First-principles data

| formula | case | theory | remark | result |
|---|---|---|---|---|
| 3C polytype of SiC (F-43m) in which aluminum substitutes for 1.56% of the carbon atoms (7.6×10²⁰ dopants per cm³) | non-SOC calculation, ordered array of neutral impurities, host at its undoped r2SCAN lattice constants | DFT (r2SCAN) | not checked against measurements | calculated mean energy of the second-lowest majority-spin impurity band in the gap (above the valence band edge) 1.14 eV; calculated bottom of the second-lowest majority-spin impurity band in the gap (above the valence band edge) 1.02 eV; calculated top of the second-lowest majority-spin impurity band in the gap (above the valence band edge) 1.28 eV; filling of the second-lowest majority-spin impurity band in the gap 100 %; share on Al of the second-lowest majority-spin impurity band in the gap 19 %; share on Al's neighbors of the second-lowest majority-spin impurity band in the gap 28 % |
| β polymorph of Ga$_2$O$_3$ (C2/m) with 6.3×10²⁰ molybdenum atoms per cm³ in place of 1.67% of its gallium atoms | dopants: neutral and periodic, site neighbors: 6 O, lattice: undoped r2SCAN, SOC: off | TASK on r²SCAN geometries | not checked against measurements | calculated mean energy of the second-lowest majority-spin impurity band in the gap (above the valence band edge) 2.84 eV; calculated bottom of the second-lowest majority-spin impurity band in the gap (above the valence band edge) 2.83 eV; calculated top of the second-lowest majority-spin impurity band in the gap (above the valence band edge) 2.85 eV; filling of the second-lowest majority-spin impurity band in the gap 100 %; share on Mo of the second-lowest majority-spin impurity band in the gap 79 %; share on Mo's neighbors of the second-lowest majority-spin impurity band in the gap 15 % |
| 4H-SiC (P63mc) with In on 6.25% of the C sites (3.0×10²¹ cm⁻³) | periodic array of neutral dopants, site beside 4 Si (hexagonal), at the undoped r2SCAN lattice, site symmetry 3m, no spin-orbit coupling | TASK on r²SCAN geometries | not checked against measurements; another form is close in energy, and other methods may prefer it | calculated mean energy of the second-lowest majority-spin impurity band in the gap (above the valence band edge) 1.81 eV; calculated bottom of the second-lowest majority-spin impurity band in the gap (above the valence band edge) 1.38 eV; calculated top of the second-lowest majority-spin impurity band in the gap (above the valence band edge) 2.14 eV; filling of the second-lowest majority-spin impurity band in the gap 100 %; share on In of the second-lowest majority-spin impurity band in the gap 32 %; share on In's neighbors of the second-lowest majority-spin impurity band in the gap 25 % |
| Ga-doped 4H-SiC (P6₃mc, 3.0×10²¹ cm⁻³, 6.25% of C sites substituted) | neutral dopant in a periodic supercell, hexagonal site with 4 Si neighbors, undoped r2SCAN lattice parameters, 3m site symmetry, without SOC | DFT (r2SCAN) | not checked against measurements; another form is close in energy, and other methods may prefer it; the valence band edge is ill-defined | calculated mean energy of the second-lowest majority-spin impurity band in the gap (above the valence band edge) 1.56 eV; calculated bottom of the second-lowest majority-spin impurity band in the gap (above the valence band edge) 0.59 eV; calculated top of the second-lowest majority-spin impurity band in the gap (above the valence band edge) 2.34 eV; filling of the second-lowest majority-spin impurity band in the gap 70 %; share on Ga of the second-lowest majority-spin impurity band in the gap 36 %; share on Ga's neighbors of the second-lowest majority-spin impurity band in the gap 31 % |
| Ga-doped 4H-SiC (P6₃mc, 1.3×10²¹ cm⁻³, 2.78% of C sites substituted) | neutral dopant in a periodic supercell, hexagonal site with 4 Si neighbors, undoped r2SCAN lattice parameters, 3m site symmetry, without SOC | DFT (r2SCAN) | not checked against measurements; another form is close in energy, and other methods may prefer it; the valence band edge is ill-defined | calculated mean energy of the second-lowest majority-spin impurity band in the gap (above the valence band edge) 0.72 eV; calculated bottom of the second-lowest majority-spin impurity band in the gap (above the valence band edge) 0.59 eV; calculated top of the second-lowest majority-spin impurity band in the gap (above the valence band edge) 1.28 eV; filling of the second-lowest majority-spin impurity band in the gap 98 %; share on Ga of the second-lowest majority-spin impurity band in the gap 30 %; share on Ga's neighbors of the second-lowest majority-spin impurity band in the gap 24 % |
| 4H-SiC (P63mc) with Al on 2.78% of the C sites (1.3×10²¹ cm⁻³) | periodic array of neutral dopants, site beside 4 Si (quasi-cubic), at the undoped r2SCAN lattice, site symmetry 3m, no spin-orbit coupling | TASK on r²SCAN geometries | not checked against measurements; another form is close in energy, and other methods may prefer it | calculated mean energy of the second-lowest majority-spin impurity band in the gap (above the valence band edge) 1.31 eV; calculated bottom of the second-lowest majority-spin impurity band in the gap (above the valence band edge) 1.02 eV; calculated top of the second-lowest majority-spin impurity band in the gap (above the valence band edge) 1.63 eV; filling of the second-lowest majority-spin impurity band in the gap 100 %; share on Al of the second-lowest majority-spin impurity band in the gap 20 %; share on Al's neighbors of the second-lowest majority-spin impurity band in the gap 29 % |
| 3C polytype of SiC (F-43m) in which gallium substitutes for 1.56% of the carbon atoms (7.6×10²⁰ dopants per cm³) | non-SOC calculation, ordered array of neutral impurities, host at its undoped r2SCAN lattice constants | LAK on r²SCAN geometries | not checked against measurements | calculated mean energy of the second-lowest majority-spin impurity band in the gap (above the valence band edge) 1.04 eV; calculated bottom of the second-lowest majority-spin impurity band in the gap (above the valence band edge) 0.89 eV; calculated top of the second-lowest majority-spin impurity band in the gap (above the valence band edge) 1.18 eV; filling of the second-lowest majority-spin impurity band in the gap 100 %; share on Ga of the second-lowest majority-spin impurity band in the gap 29 %; share on Ga's neighbors of the second-lowest majority-spin impurity band in the gap 24 % |
| P63mc GaN containing 1.2×10²¹ cm⁻³ of Ge_N substitutional defects (2.78% of N sites) | non-SOC calculation, ordered array of neutral impurities, host at its undoped r2SCAN lattice constants | LAK on r²SCAN geometries | not checked against measurements; the valence band edge is ill-defined | calculated mean energy of the second-lowest majority-spin impurity band in the gap (above the valence band edge) 0.82 eV; calculated bottom of the second-lowest majority-spin impurity band in the gap (above the valence band edge) 0.71 eV; calculated top of the second-lowest majority-spin impurity band in the gap (above the valence band edge) 1.07 eV; filling of the second-lowest majority-spin impurity band in the gap 100 %; share on Ge of the second-lowest majority-spin impurity band in the gap 29 %; share on Ge's neighbors of the second-lowest majority-spin impurity band in the gap 23 % |
| In-doped 3C-SiC (F-43m) with 3.12% of the C sites substituted (1.5×10²¹ cm⁻³) | non-SOC calculation, ordered array of neutral impurities, host at its undoped r2SCAN lattice constants | LAK on r²SCAN geometries | not checked against measurements | calculated mean energy of the second-lowest majority-spin impurity band in the gap (above the valence band edge) 1.70 eV; calculated bottom of the second-lowest majority-spin impurity band in the gap (above the valence band edge) 1.58 eV; calculated top of the second-lowest majority-spin impurity band in the gap (above the valence band edge) 1.91 eV; filling of the second-lowest majority-spin impurity band in the gap 100 %; share on In of the second-lowest majority-spin impurity band in the gap 31 %; share on In's neighbors of the second-lowest majority-spin impurity band in the gap 25 % |